[r²SCAN+U] F6NpRb (R-3): total magnetic moment per atom = 0.25 Bohr magnetons per atom